Simulation summary

PBEsol ΔSCF on r2SCAN+rVV10 geometries run on clean Si(100)-p(2×2) with buckled dimers, C atom (bonded to 3 H and C) of intact adsorbed EtNH2, 0.85 nm⁻² coverage (remark: not checked against measurements) finished: core-level C 1s binding-energy shift (relative to C bonded to 3 H and C in gaseous EtNH2) = 0.16 eV
HSE06-D3(BJ)//r2SCAN+rVV10 run on GaN(0001), with three Cl for every four top Ga atoms, etch step *GaCl2 + *N + HF(g) + HF(g) → *GaCl2-F + *N-H + HF(g), where F is shared with Ga and Ga (HF splitting its H-F bond over GaCl2 and N, with a second HF as the proton's relay), 1.05 nm² cell (remark: not checked against measurements; a better way to the gas may need less; other bonds change too; the polar slab has an unscreened field; the product isn't quite the equation's) finished: desorption energy of the gaseous product = 0.02 eV
PBEsol run on layered hexagonal (held flat) ZnS with Cd on 41.7% of the cation sites, stress-free, one quasi-random Zn28Cd20S48 cell (remark: not checked against measurements) finished: energy relative to the wurtzite phase = 272.9 meV per formula unit
harmonic transition-state theory on r2SCAN+rVV10//rev-vdW-DF2 run on bond scission in MoO(HCl)(NH2)Cl3* to give MoO(NH2)Cl3* and HCl* on a β-Mo2N(001) slab terminated by Mo and N atoms (remark: the same calculation in rev-vdW-DF2 missed its lab check on barriers; only an estimate, as no saddle converged) finished: log10 of the forward rate constant in s⁻¹ (200 °C) = 9.1, log10 of the forward rate constant in s⁻¹ (300 °C) = 9.7, log10 of the forward rate constant in s⁻¹ (400 °C) = 10.1, log10 of the backward rate constant in s⁻¹ (300 °C, per site at unit coverages) = -8.9
PBEsol run on hydroxylated α-Al2O3(0001) surface with 15.3 bridging OH groups per nm², band of the Si-O stretch of O bonded to two Al and Si (one mode per cell) at the reacting site after the step O-H* + SiMe2(NMe2)2 → O-SiMe2(NMe2)* + HNMe2, A_cell = 1.4 nm² (remark: not checked against measurements; the product may have lower forms; rough, from few k-points) finished: infrared intensity (per cell, summed over both in-plane directions) = 27 km/mol
binary-encounter-Bethe (BEB) theory on G0W0 levels//ωB97X-D3(BJ) run on gaseous SiCl, name: chlorosilylidyne radical (remark: not checked against measurements) finished: electron-impact ionization rate coefficient (Maxwellian electrons, kT = 2 eV) = 5.8e-16 m³/s, electron-impact ionization rate coefficient (Maxwellian electrons, kT = 3 eV) = 3.2e-15 m³/s, electron-impact ionization rate coefficient (Maxwellian electrons, kT = 5 eV) = 1.6e-14 m³/s, electron-impact ionization rate coefficient (Maxwellian electrons, kT = 10 eV) = 6.6e-14 m³/s
HISS run on monoclinic HfO2 [P2_1/c], N(O)–N(O), 4-fold Hf-coordinated O site (mean distance 2.20 Å) and 4-fold Hf-coordinated O site (mean distance 2.20 Å), total magnetic moment 0 μB for q = 0 and 1 μB for q = -1, metastable configuration for q = 0 (remark: one charge is never the lowest (negative U); a lower electronic state was found; the carrier changes its orbital on the way; from an extrapolated curve; such barriers missed their lab check, and real ones can be far lower) finished: classical capture barrier from the configuration-coordinate curves (electron capture at charge 0) = 0.02 eV
r²SCAN run on non-crystalline In-Zn oxide of metal composition In:Zn = 2:1, O atom (neighbours Zn at 1.91 Å (which has 5 O), Zn at 1.96 Å (4 O), In at 2.12 Å (5 O); 2.52 Å from the defect) at interstitial H (charge -1; as H on metal; nearest metals Zn at 1.8 Å, In at 1.9 Å, Zn at 2.3 Å, Zn at 2.9 Å and In at 3.5 Å) (remark: such values missed their lab check; a learned potential made the glass; usually not the lowest form at this charge) finished: quadrupole coupling C_Q of ¹⁷O = 2.65 MHz, field-gradient asymmetry η = 0.49
r2SCAN+rVV10 run on adsorbed SiH2Cl2 on a bare monoclinic ZrO2 (001) surface, coverage 0.93 per nm², reacted: split into SiH2 (on O and Zr) and 2 × Cl (on Zr), 2 Si-Cl bonds opened (remark: not checked against measurements; the surface is metastable, as it has a lower form; other products may be lower) finished: reactive adsorption energy from the gas (negative if exothermic) = -3.75 eV
PBEsol run on clean Si0.75Ge0.25(001)-2×1, band of the scissor of PH2 bonded to Si (one mode per cell) at the reacting site after the step PH3(g) → PH2* + H* (at the two atoms of one dimer (bare Si and bare Si)), 2.4 nm² cell (remark: the product may have lower forms) finished: harmonic wavenumber = 1024 cm-1
HSE06 + transition-state theory with a kT/h prefactor run on a Si dangling bond (backed by three Si) near the interface of Al2O3 on Si(001), 0.5 Å into the Si from interface 2, the lower (001) face of Si against Al2O3, total charge 0, reaction: among the atoms of Si-Cl + H2O, a step that breaks Si-Cl, Al-O and O-H and forms Si-O, Al-Cl and O-H (remark: one path at one site in one model; a more direct path may be much lower; more than one step, with one saddle converged; the products have a lower arrangement; not checked against measurements) finished: log10 of the zero-point-corrected reverse rate per second (at 125 °C) = -0.4, log10 of the zero-point-corrected reverse rate per second (at 400 °C) = 5.3
r2SCAN+rVV10 run on (Mg, Si) co-doped layered hexagonal Al0.67Sc0.33N with 8.33% Mg and 8.33% Si on the cation sites, layers held flat, fully relaxed, single Al24Sc16Si4Mg4N48 SQS finished: effective coordination number of Al = 4.5, mean bond length of Al = 1.971 Å, effective coordination number of Sc = 4.8, mean bond length of Sc = 2.110 Å, effective coordination number of Si = 4.4, mean bond length of Si = 1.863 Å
PBEsol run on zinc-blende CdTe, point defect Cu(i), in the lowest-lying minimum on its diffusion path (remark: a rival form or path lies close; not checked against measurements) finished: relaxation volume (charge +1, Fermi level at the valence band top) = 12.3 Å³, relaxation volume (charge +1, Fermi level at the conduction band bottom) = 23.6 Å³
HSE06-D3(BJ)//r2SCAN+rVV10 run on OH-terminated amorphous SiO2 (4.1 OH nm⁻²), etch step (*O)2SiF2 + ClF3(g) → (*O)SiF3 + *OClF2 (ClF3 breaking the Si-O back bond; once the site has reacted with 1 HF), 1.45 nm² slab cell, reaction at the Si with starting bonds of 1.57 and 1.58 Å to F and 1.60 and 1.61 Å to O, of which the 1.61 Å one is cleaved (remark: r2SCAN+rVV10 missed its lab check on barriers; a higher saddle may lie on the way; a lower path may exist; one patch of a glass that a learned potential made; one site of one small amorphous model; the surface is metastable, as it has a lower form) finished: activation barrier (from the adsorbed state) = 0.65 eV, transition-state energy (relative to the separated reactants) = 0.18 eV, reverse barrier = 0.70 eV, overall barrier (largest rise from any state to a later one) = 0.65 eV
ωB97M-V/SMD//B3LYP-D4 run on aqueous hydrolysis of the silicon model compound Si(SiH3)F2-SiH3 at the Si-Si bond, pure water, 6 explicit water molecules added, via the associative pathway (remark: this method missed its lab check) finished: electronic energy of the product complex relative to the separated reactants = -142.7 kJ/mol
binary-encounter-Bethe (BEB) theory on Hartree-Fock orbitals with an ωB97M-V threshold run on gaseous CoBr(CO)2, name: bromodicarbonylcobalt (remark: not checked against measurements) finished: electron-impact ionization rate coefficient (Maxwellian electrons, kT = 2 eV) = 4.3e-16 m³/s, electron-impact ionization rate coefficient (Maxwellian electrons, kT = 3 eV) = 3e-15 m³/s
LDA run on polar orthorhombic (Pca21) HfO2 with Sc on 6.25% of the cation sites and compensating vacancies on 1.56% of the O sites, clamped to the polar phase's (001) plane at -2% biaxial strain, in its own lowest orientation, one quasi-random Hf30Sc2O63 cell (remark: not checked against measurements) finished: energy relative to the polar Pca21 film = -26.0 meV per formula unit
G0W0@ωB97X-D3(BJ)//ωB97X-D3(BJ) run on gaseous PCl2(hmds), name: (bis(trimethylsilyl)amino)dichlorophosphine (remark: not checked against measurements) finished: binding energy of occupied level 19 (counted from the highest, with levels of like energy grouped) = 22.2 eV, binding energy of occupied level 20 (counted from the highest, with levels of like energy grouped) = 23.1 eV, binding energy of occupied level 21 (counted from the highest, with levels of like energy grouped) = 24.5 eV, binding energy of occupied level 22 (counted from the highest, with levels of like energy grouped) = 25.2 eV, binding energy of occupied level 23 (counted from the highest, with levels of like energy grouped) = 27.1 eV
HSE06 run on interstitial-type H defect near the boundary of non-crystalline La2O3 on non-crystalline SiO2, within amorphous La2O3, 5.3 Å off interface 2, attached to 1 O in charge state q = +1, to 3 La in charge state q = -1 (remark: one site in one model; shallow levels aren't counted) finished: stable charge with the Fermi level at the VBM of amorphous La2O3 = 1 e, stable charge with the Fermi level at the CBM of amorphous La2O3 = -1 e
RPBE//rev-vdW-DF2 run on the reaction Rh(EtCp)(cod)* → Rh(cyclo[CH2CH2CHCHCH2CHCHCH])(EtCp)* + H* on Rh(111) precovered with 1.3 (EtCp) per nm², 1.57 nm² cell, cod: 1,5-cyclooctadiene finished: energy of the transition state less that on the clean surface, both relative to the gas = 0.53 eV
ωB97X-D3(BJ) run on the transition state of the gas-phase abstraction Si(CH3)3(N(CH3)2) + NH2 → Si(CH2)(CH3)2(N(CH3)2) + NH3, doublet path finished: C-H distance (breaking bond) = 1.29 Å, C-H Mayer bond order (breaking bond) = 0.57, N-H distance (forming bond) = 1.31 Å, N-H Mayer bond order (forming bond) = 0.51
HSE06 run on F_i in low-density a-InGaZnO4 (ρ = 4.75 g/cm³), per-site values, averaged (remark: a learned potential made the glass; not checked against measurements; a lower hop is often missed; one hop doesn't show how mobile it is) finished: lowest single-hop barrier (charge -1, F moves to another place) = 0.84 eV
harmonic transition-state theory on optB88-vdW//rev-vdW-DF2 run on the reaction CuI* + Zn* → ZnI* + Cu* on Cu(111) (remark: the same calculation in rev-vdW-DF2 missed its lab check on barriers; an adsorbate has partly split; no saddle, and the path may rise further) finished: log10 of the backward rate constant in s⁻¹ (300 °C, per site at unit coverages) = 12.2
rev-vdW-DF2 run on O at a subsurface interstitial site of Ti(0001), O areal density 1.9 nm⁻², energetically preferred site in the top 2.15 Å of the solid (remark: magnetic, but relaxed without spin) finished: vibrational frequency of O in the fixed host (lowest of three modes) = 486 cm⁻¹, vibrational frequency of O in the fixed host (middle of three modes) = 494 cm⁻¹, vibrational frequency of O in the fixed host (highest of three modes) = 498 cm⁻¹
TASK on r2SCAN geometries run on cubic diamond (Fd-3m) with 0.781% substitution of C by B (dopant density 1.4×10²¹ cm⁻³), without spin-orbit coupling, periodic arrangement of neutral dopant atoms, undoped bulk r2SCAN cell dimensions (remark: the same calculation in HSE06 missed its lab check) finished: calculated change in the band gap on doping (between the host-like band edges) = -0.099 eV
PBEsol on HSE06 geometries run on 4H-SiC [P63mc], B on Si's site next to Cl on C's site, 4H polytype, charge -1, spin 1/2, on the hexagonal site of C and the quasi-cubic site of Si, about C1 symmetry, nucleus: Si with 4 C at 1.88 to 1.89 Å, 2.68 Å from the atom with the most spin finished: net spin on the atom (in its Voronoi cell) = 0.053 electrons
HSE06 on r2SCAN geometries run on amorphous In-Ga oxide (In:Ga = 3:1), O atom (bonded to 3 In and 1 Ga; 3.44 Å from the defect) at interstitial H (charge -1; as a hydroxyl; nearest metals In at 2.4 Å, In at 2.6 Å, In at 2.8 Å, In at 2.8 Å and In at 3.5 Å) (remark: such values missed their lab check; a learned potential made the glass; it may ionize in a larger cell; metals trap two of the electrons, and in HSE06 such forms are almost never as stable as charge +1; includes a lasting rearrangement of the glass) finished: quadrupole coupling C_Q of ¹⁷O = 3.35 MHz
r2SCAN+rVV10 run on hydroxylated β-Ga2O3(010) with 5.8 terminal and 5.8 bridging OH/nm², reaction OH* + HCOOH → O2CH* + H2O (surface group's replacement), lateral cell area of 1.37 nm² finished: zero-point correction to the adsorption energy before reaction = 0.01 eV, zero-point correction to the reaction energy (from the separated reactants to the separated products) = -0.06 eV
harmonic transition-state theory on r2SCAN+rVV10//rev-vdW-DF2 run on reaction Al(N(CH3)2)2(CH3)* → Al(N(CH3)2)2* + CH3* on Al-terminated D023-ZrAl3(110) (remark: the same calculation in rev-vdW-DF2 missed its lab check on barriers; no saddle was found on the path) finished: log10 of the forward rate constant in s⁻¹ (200 °C) = 8.6, log10 of the forward rate constant in s⁻¹ (300 °C) = 9.6, log10 of the forward rate constant in s⁻¹ (400 °C) = 10.4, log10 of the backward rate constant in s⁻¹ (300 °C, per site at unit coverages) = 11.0, log10 of the reaction probability per collision from the gas (300 °C) = 0.0
PBEsol on HSE06 geometries run on c-In2O3, Ga(In)–C(O), charge +3, spin 1/2, on the In site with 6 O at a mean 2.19 Å, about C1 symmetry, nucleus: In with 5 O at 2.09 to 2.20 Å, with the most spin (remark: probably depends on the cell's size) finished: quadrupole coupling eQVzz/h of ¹¹⁵In = 197 MHz, net spin on the atom (in its Voronoi cell) = 0.045 electrons
optB88-vdW on rev-vdW-DF2 geometries run on clean tantalum (110) surface, ordered monolayer of the phosphonic acid C11H25O3P (R-PO(OH)2 → RPO3H* + ½ H2, R = undecyl), grafting density 4.35 molecules/nm², 1 per simulation cell (remark: this kind of calculation missed its lab check; such changes were mostly too negative; noisy by about 0.05 eV) finished: change in work function on coating = -2.46 eV
harmonic transition-state theory on optB88-vdW//rev-vdW-DF2 run on reaction Ru(cymene)(chd)* → Ru(chd)* + cymene* on Ru(0001) precovered with 5.7 NH per nm², 1.59 nm² cell, chd: 1,3-cyclohexadiene, cymene: p-cymene (remark: the same calculation in rev-vdW-DF2 missed its lab check on clean surfaces' barriers; the path may rise further; only an estimate, as no saddle converged; may be too fast, as any rise to the separated fragments isn't counted) finished: log10 of the forward rate constant in s⁻¹ (200 °C) = 1.1, log10 of the forward rate constant in s⁻¹ (300 °C) = 3.0, log10 of the forward rate constant in s⁻¹ (400 °C) = 4.3